Calculated properties

According to r2SCAN, In2W3O12(100) surface in #6 has a surface energy of 0.38 J/m².

According to r2SCAN+U, Cs4Ni3O5(O2) in #12 (remark: the magnetic order is undecided) has a net spin moment of 0.14 μ_B/atom.

According to r2SCAN, OsB in #187 has an atomic volume of 10.3 Å3/atom.

At the r2SCAN+D4 level, Ho3N2 in #164 shows an atomic volume of 17.7 Å3/atom.

According to r2SCAN+rVV10, CaCdSe2 in #166 has a bulk modulus K of 63 GPa.

At the r2SCAN+rVV10 level, Cs2RbAsTe3(001) surface in #15 (remark: perhaps lowered by a distortion) shows a surface energy of 0.29 J/m².

According to r2SCAN, NbOsSn in #216 has a net spin moment of 0.00 μ_B/atom.

At the r2SCAN+rVV10 level, Be2TeSe in P-4m2 (temperature: 300, grain: 20) shows a lattice thermal conductivity along [001] at room temperature obtained by solving the BTE with r2SCAN force constants of 40.94 W m⁻¹ K⁻¹.

According to r2SCAN+rVV10, ZnIn2SeS3 in #10 has a net spin moment of 0.00 μ_B/atom.

Measurements on ReP (phase not stated) find a density of 12 g/cm³. According to r2SCAN, ReP in #187 has a theoretical density of 12.73 g/cm3, a ΔE vs. competing phases of 244 meV per atom, a cohesion energy of 5.62 eV/atom and a DOS at E_F of 0.51 per eV per atom.

At the G0W0@r2SCAN level, Zn4Si in R-3m shows an inelastic lifetime τ of 2 eV electrons in the G0W0 approximation of 16.4 fs, an electron inelastic mean free path λ at 2 eV in the G0W0 approximation of 23.6 nm, an electron inelastic mean free path λ at 5 eV in the G0W0 approximation of 4.9 nm, a G0W0 quasiparticle lifetime of holes 2 eV below the Fermi level of 13.2 fs and an inelastic mean free path (IMFP) of 2 eV holes from G₀W₀ of 17.8 nm.

According to HSE06, HfSnO4 in #65 (temperature: 300) has a lattice part of the thermal conductivity parallel to c at room temperature (Boltzmann transport theory, HSE06 hybrid DFT) of 48.54 W m⁻¹ K⁻¹.

According to rev-vdW-DF2, Zr7Se12 in #162 has a net spin moment of 0.00 μ_B/atom.

At the r2SCAN+rVV10 level, BaCeAs2 in #227 shows a ΔE_f of -1.48 eV/atom.

At the r2SCAN+rVV10 level, K2TeS2 in Cmc21 shows a net spin moment of 0.00 μ_B/atom.

At the Meep, on r2SCAN with the gap of HSE06 level, PtPS in #60 shows a wire-grid PER at 248 nm of 42.8 dB and a transmittance of the wire-grid polariser at a wavelength of 248 nm of 40 %.

At the r2SCAN+U level, KNaNi2O4 in #12 shows an atomic volume of 10.8 Å3/atom.

According to a photodiode's simulation (drift-diffusion, with HSE06's gap and AMSET on r2SCAN's bands), Ca4MgAl10C10 in #12 (wavelength: 405, thickness: 400, diameter: 20, bias: 0.8, gap: HSE06, bands: semilocal) has a photodiode f_3dB of 19.10 GHz, a QE (λ = 405 nm) of 97 %, a bandwidth-efficiency product of 18.49 GHz and a J_sat of 6704.4 A/cm².

At the r2SCAN+rVV10 level, Zn(NO2)F3(14-50) surface in #176 (remark: perhaps lowered by a distortion) shows a surface energy of 0.31 J/m².

At the G0W0@r2SCAN level, PtSiS in #198 (start: r²SCAN) shows a smallest direct energy gap from single-shot GW with r²SCAN orbitals and eigenvalues of 2.24 eV and an energy of the minimum direct gap above E_g in r²SCAN-based G₀W₀ of 0.24 eV.

At the r2SCAN, from the Fermi surface level, Mo2P in #189 shows a direction-averaged plasma frequency of 4.01 eV.

According to r2SCAN+D4, 1T-GeTe2 in #164 has an atomic volume of 28.6 Å3/atom.

At the strained cells' levels (r2SCAN, without spin-orbit coupling) level, Ca7Ge2Bi2 in #166 (temperature: 900, bands: hse06, carriers: holes, doping: 19) shows a valence-band deformation potential of 2.5 eV.

At the GW (G0W0@r2SCAN) level, ScAlO3 in #148 shows a calculated band gap of 7.56 eV.